DFT results

CH3C(CH)(CH3)NH2(ads) → CH3C(C)(CH3)NH2(ads) + H(ads) on the Rh(111) surface
functional: rev-vdW-DF2
remark: not checked against measurements
energy change of the surface reaction, each species adsorbed on its own: -0.30 eV

freestanding (-111)-oriented monoclinic Hf0.5Zr0.5O2 (P21/c) thin film with a thickness of 2 cation layers, Hf and Zr in alternate planes, with 4 × (O replaced by 2 F) on each face per 44 Å² cell
functional: r²SCAN+rVV10
remark: the same calculation in HSE06 missed its lab check; it may have no barrier to the lower form; only metastable; the k-mesh can miss a band edge
ionisation potential from the bulk valence band maximum at the higher-vacuum-level face: 10.22 eV
ionization energy from the bulk VBM at the surface with the lower vacuum level: 9.67 eV

F dopant at the O site of amorphous In-Zn-O with cation ratio In:Zn = 5:1, at an O site originally bonded to Zn at 1.86 Å, Zn at 1.98 Å, In at 2.04 Å, Fermi level at the conduction band minimum, against ½F2 and ½O2
functional: DFT (r2SCAN)
remark: a learned potential made the glass; not checked against measurements; one site in one model; the ion has left its site, so it's more like an interstitial near a neutral vacancy; in a larger cell the conduction band may take its electrons; includes a lasting rearrangement of the glass
E_form, charge state -1: -0.30 eV

gaseous TiOI2⁻, doublet, anion of: diiodooxotitanium
functional: ωB97X-D3(BJ)
Hirshfeld partial charge on titanium: 0.24 e
Hirshfeld partial charge on oxygen: -0.50 e
partial charge per I atom (Hirshfeld): -0.37 e
spin population (Hirshfeld) of the titanium atom: 1.00
spin population (Hirshfeld) of the oxygen atom: -0.04
Hirshfeld spin on each I: 0.02

atomic F adsorbed on Si0.5Ge0.5(100), with OH on each dimer's Si and H on its Ge, on alternate sides of the row, coverage 0.82 per nm²
functional: rev-vdW-DF2//r²SCAN+rVV10
remark: not checked against measurements; one random arrangement of the alloy; a bond of the surface opens
ΔE_ads (negative means binding): -4.37 eV
adsorption energy per half F2 molecule consumed, free F2 as reference: -3.19 eV

a-In-Ga-O with an In:Ga atomic ratio of 1:2
functional: HISS
remark: a learned potential made the glass; larger cells give narrower gaps
calculated Eg (incl. band tails): 3.90 eV

F on O's site in amorphous InGaZnO4 of low density (4.75 g/cm³), at an O site originally bonded to Ga at 1.81 Å, In at 2.05 Å, In at 2.21 Å
functional: HISS
remark: a learned potential made the glass; not checked against measurements; one site in one model; may include the glass's own relaxation
(+/−) charge transition level below the CBM: -0.08 eV

Al(N(CH3)2)2F adsorbed on Al/Co-terminated CoAl(110)
functional: detailed balance with unit sticking on r²SCAN+rVV10//rev-vdW-DF2
remark: the same calculation in rev-vdW-DF2 missed its lab check on binding energies; the slab's lower magnetic state isn't used
log10 of the rate constant for desorption in s⁻¹ at 200 °C: -8.3
log10 of the rate constant for desorption in s⁻¹ at 300 °C: -3.5
log10 of the rate constant for desorption in s⁻¹ at 400 °C: -0.1

amorphous SiO2 substrate (OH coverage 4.1 nm⁻²) on which Mo(CO)6 has reacted to give surface-bound Mo(CO)5 and free CO, reaction Mo(CO)5* + H2 → Mo(CO)5(H2) (which leaves the surface), 1.45 nm² cell, gas at 10 Pa
functional: transition-state theory on ωB97M-V//r²SCAN+rVV10
remark: not checked against measurements; one patch of a glass that a learned potential made; the slab has a lower form
kB T² d ln k/dT for the reaction from the adsorbed state at 250 °C: 0.42 eV
log10 of the surface reaction rate constant relative to the adsorbed state, k in s⁻¹, T = 250 °C: 6.6
log10 of the reverse rate constant in s⁻¹ at 250 °C: 10.0
−kB d ln k_des/d(1/T) of the gaseous product at 250 °C: 0.70 eV
log10 k_des (k_des in s⁻¹) for the gaseous product at 250 °C: 11.4
log10 of the fraction of impinging molecules that react at 250 °C: -5.1

amorphous oxide with a metal composition of In:Ga:Zn = 3:1:1, Ga atom (bonded to 5 O; to 4 O without the defect; 3.01 Å from the defect) at an O vacancy holding two H (charge +2; as one H on metal and a hydroxyl; the missing O was bonded to 3 In and 1 Ga; nearest metals Ga at 1.7 Å, In at 2.3 Å, In at 2.6 Å, In at 2.9 Å and In at 3.3 Å)
functional: HSE06 on r²SCAN geometries
remark: such values missed their lab check; a learned potential made the glass; the sign means little, as η is near 1
C_Q (e²qQ/h) of ⁷¹Ga: -16.5 MHz

amorphous MoO3 with 4.1 OH per nm² (a model of molybdenum's native oxide), reaction O-H* + Ru(acac)3 → O-Ru(acac)2* + Hacac (Ru(acac)3 = tris(acetylacetonato)ruthenium), 1.46 nm² cell
functional: rev-vdW-DF2//r²SCAN+rVV10
remark: r2SCAN+rVV10 missed its lab check on barriers; an electron probably moves on adsorption; from a constrained structure, not a true saddle; one patch of a glass that a learned potential made; the adsorbed molecule is an ion
energy barrier with respect to the adsorbed state: 0.94 eV

(Li, Ti)-codoped w-GaN with Li on 12.5% and Ti on 25% of cation sites, stress-free, one quasi-random Ga30Ti12Li6N48 cell
functional: r²SCAN+rVV10
mean in-plane Born effective charge of N (plane normal to c): -2.76 e
average Born effective charge of N along the c axis: -2.96 e

beta-Si3N4 (P63/m), interstitial Fe, net spin 2 μB at charge 0 and 3 μB at charge -1, in a metastable form at charge 0
functional: DD-r²SCAN
remark: a lower electronic state was found; such values missed their lab check
PL band width W(0 K) for electron capture by the 0 state: 0.40 eV
photoluminescence linewidth at 0 K for recombination of a valence-band hole with the defect in charge state -1: 0.46 eV

amorphous Ga2O3, O atom (bonded to 3 Ga; to 2 Ga without the defect; 3.65 Å from the defect) at interstitial H (charge -1; as a hydroxyl; nearest metals Ga at 2.5 Å, Ga at 2.5 Å, Ga at 2.6 Å, Ga at 2.7 Å and Ga at 2.7 Å)
functional: HSE06 on r²SCAN geometries
remark: such values missed their lab check; a learned potential made the glass; metals trap two of the electrons, and in HSE06 such forms are almost never as stable as charge +1; includes a lasting rearrangement of the glass
oxygen-17 quadrupolar coupling C_Q: 4.99 MHz

gas-phase dissociation SiH2(OEt) → SiH2 + OEt
functional: CCSD(T)//ωB97X-D3(BJ)
remark: not checked against measurements; a structure keeps a stray imaginary mode
energy required to break the bond at T = 0 K: 3.72 eV

OH⁻-mediated Ga–P bond scission in the GaP model cluster Ga(OH)2(H2O)-PH2 in water, 1 further explicit water, etchant at 1 mol/L, hydrolysis
functional: PBE0-D3(BJ)/SMD//B3LYP-D4
remark: this method missed its lab check; in ωB97M-V/SMD it lies below a neighboring minimum, so is no barrier from that side; includes the metal's uptake of water; the metal may hold too few waters; with so few waters the separated reactants lie too high, so the etchant seems too reactive
Gibbs free energy of the second transition state (H transfer) relative to the separated reactants at 25 °C: -6.7 kJ mol⁻¹

gas-phase cleavage of C4H2⁺ into CHCC and CH with charge retention on CH, parent molecule: butadiyne
functional: ωB97M-V//ωB97X-D3(BJ)
remark: not checked against measurements
reaction energy for dissociation at 0 K: 9.44 eV

gas-phase reaction TeH(OEt) → Te + EtOH
functional: transition-state theory on ωB97M-V//PBE0-D3(BJ)
remark: not checked against measurements; the products need a change of spin
lg(k∞/s⁻¹) at T = 200 °C: -5.2
lg(k∞/s⁻¹) at T = 300 °C: -2.0
lg(k∞/s⁻¹) at T = 400 °C: 0.3

single W atom on free-standing graphene with a six-atom vacancy (one ring removed) whose 6 edge atoms are each terminated by one H
functional: r²SCAN+rVV10
remark: this method missed its lab check
relative energy of the permeation transition state (reference: isolated atom): -0.72 eV
energy of the penetration transition state referenced to bulk W: 7.64 eV
transition-state energy for passing through the sheet, relative to an adatom on the pristine sheet: -0.13 eV

amorphous oxide with a metal composition of In:Ga:Zn = 5:1:3, Zn atom (bonded to 4 O; 3.91 Å from the defect) at interstitial H (charge -1; as H on metal; nearest metals In at 1.8 Å, In at 2.3 Å, In at 2.4 Å, Zn at 2.7 Å and In at 3.4 Å)
functional: DFT (r2SCAN)
remark: not checked against measurements; a learned potential made the glass; usually not the lowest form at this charge; includes a lasting rearrangement of the glass; without the cell's charged background, about 0.2 eV higher per unit of positive charge; with the core hole its sign may differ
initial-state zinc 1s core-electron binding energy minus its mean value in the film without defects: 0.16 eV
initial-state zinc 1s core-electron binding energy minus that of the same atom without the defect: 0.03 eV

layered hexagonal (held flat) Al0.67Sc0.33N with B on 16.7% of the cation sites, clamped to the wurtzite phase's (0001) plane at +2% biaxial strain, one quasi-random Al24Sc16B8N48 cell
functional: r²SCAN+rVV10
effective coordination number of Al: 3.7
mean bond length of aluminum atoms: 1.892 Å
effective coordination number of Sc: 4.3
mean bond length of scandium atoms: 2.086 Å
effective coordination number of B: 2.5
mean bond length of boron atoms: 1.443 Å

wurtzite GaN (P63mc), interstitial Ti, charge +2, spin 1, about C3v symmetry, nucleus: Ga with 4 N at 1.90 to 2.03 Å and 1 Ti at 2.65 Å, 2.65 Å from the atom with the most spin, mean of 3 alike
functional: PBEsol on HSE06 geometries
remark: the sign means little, as η is near 1
⁶⁹Ga quadrupolar coupling constant CQ: 27.7 MHz

amorphous oxide with a metal composition of In:Ga:Zn = 10:1:1, O atom (bonded to 4 In at 2.09 to 2.32 Å), defect-free, quenched sample 2
functional: DFT (r2SCAN)
remark: such values missed their lab check; a learned potential made the glass
oxygen-17 quadrupolar coupling C_Q: 3.47 MHz
quadrupolar asymmetry parameter ηQ: 0.24

amorphous oxide with a metal composition of In:Ga:Zn = 2:2:1, Zn atom (bonded to 5 O at 1.94 to 2.08 Å), defect-free, quenched sample 7
functional: DFT (r2SCAN)
remark: such values missed their lab check; a learned potential made the glass
⁶⁷Zn quadrupolar coupling constant C_Q: 19.8 MHz
quadrupolar asymmetry parameter ηQ: 0.58